Computed values

When HfTiP (Pnma) is calculated with r²SCAN, the DOS(EF) is 0.72 per eV per atom.
When Cs2MnSe3 (Cmcm) is calculated with r²SCAN+rVV10, the DOS(EF) is 0.093 per eV per atom.
When Y2RuZn2 (C2/m) is calculated with r²SCAN, the DOS(EF) is 0.72 per eV per atom.
When LaIr2Zn2 (P4/mmm) is calculated with r²SCAN, the DOS(EF) is 0.46 per eV per atom.
We ran r²SCAN on Sc2ZrSn (P4/mmm) and found that its DOS(EF) is 0.85 per eV per atom.
We ran r²SCAN on La3Pt4Cu2 (C2/m) and found that its DOS(EF) is 0.43 per eV per atom.
We ran r²SCAN+U on Tl2ZnV3F12 (C2/m) and found that its DOS(EF) is 0.14 per eV per atom.
When La2Ni3Ga4Al (P-4m2) is calculated with r²SCAN, the DOS(EF) is 0.64 per eV per atom.
When Sc2Zn3In3 (Pmmm) is calculated with r²SCAN, the DOS(EF) is 0.42 per eV per atom.
When YZr2Ga9 (P4/mmm) is calculated with r²SCAN, the DOS(EF) is 0.31 per eV per atom.
We ran r²SCAN on Ba3InGe (Fmmm) and found that its DOS(EF) is 0.57 per eV per atom.
When Sr6Ag3Au (P2_1/m) is calculated with r²SCAN, the DOS(EF) is 0.75 per eV per atom.
When BaAg2BiP (P4/nmm) is calculated with r²SCAN+rVV10, the DOS(EF) is 0.24 per eV per atom.
When BaIrZn2Al (P4/mmm) is calculated with r²SCAN, the DOS(EF) is 0.27 per eV per atom.
When NbNiAu (C2/m) is calculated with r²SCAN, the DOS(EF) is 0.56 per eV per atom.
We ran r²SCAN on La4ZnGeO (Cmcm) and found that its DOS(EF) is 0.81 per eV per atom.